Calculated properties

Q: What does rVV10 give for ReMoSSe3 [No. 156]?
A: The density of states within about 0.2 eV of the Fermi level is 0.605 states/eV per atom and the spin polarisation near the Fermi level is 4.20 %.

Q: What does DFT (r2SCAN) give for NiRu [No. 166] (+3.6% biaxial strain in the (0001) plane, other dimensions held)?
A: The density of states within about 0.2 eV of the Fermi level is 1.517 states/eV per atom, the mean Fermi velocity is 3.019 10⁵ m/s, the energy relative to the unstrained cell is 57.98 meV/atom and the mean in-plane stress, positive in tension is 19.32 GPa.

Task: estimate the r2SCAN+rVV10 result for WCO [No. 12].
Answer: density of states within about 0.2 eV of the Fermi level 0.350 states/eV per atom

Task: estimate the WC result for Co3Pt2Pd3 [No. 99].
Answer: density of states within about 0.2 eV of the Fermi level 1.036 states/eV per atom, spin polarisation near the Fermi level -35.69 % and largest spin moment on one atom 1.944 μB